Simulation summary

HSE12s predicts that a (100)-oriented film of Al2GaAuLa (t_film ≈ 9 Å, surface ∥ parent {100}_tet, In replacing the outermost Al) has a calculated VBM–CBM gap of 0.00 eV. HSE06 hybrid DFT predicts that the (110) surface of TiHf2Mg2 in I4/mmm (t_film = 4.2 Å) has a calculated VBM–CBM gap of 0.00 eV.